Simulation summary

We ran PBE0-D3(BJ) on gaseous [ScF3]2 and found that its electric dipole moment is 0.01 D, its HOMO level is -11.44 eV, its computed HOMO-LUMO separation is 9.24 eV, its zero-point energy (ZPE) is 35.8 kJ mol⁻¹, its entropy at 298 K and standard pressure is 427 J/(mol K) and its harmonic frequency of the strongest IR band is 735 cm⁻¹.
When the Ti–Kr pair (neutral atoms, isolated) (lowest state found, positive when the dipole vector (− to +) points toward Kr) is calculated with scalar-relativistic r²SCAN, the μ at 1.2 Å separation is -0.16 D, the μ at 1.3 Å separation is -0.40 D, the μ at 1.4 Å separation is -0.28 D, the μ at 1.5 Å separation is 0.16 D, the μ at 1.6 Å separation is 0.50 D and the μ at 1.8 Å separation is 1.31 D.
When the Co–Rb pair (neutral atoms, isolated) (lowest state found, positive when the dipole vector (− to +) points toward Rb) is calculated with scalar-relativistic r²SCAN, the μ at 1.2 Å separation is -0.78 D, the μ at 1.3 Å separation is -0.44 D, the μ at 1.4 Å separation is 0.05 D, the μ at 1.5 Å separation is 0.64 D, the μ at 1.6 Å separation is 1.31 D and the μ at 1.8 Å separation is 5.52 D.
When gaseous RhHClI(PF3) is calculated with ωB97X-D3(BJ), the dipole moment μ is 1.84 D.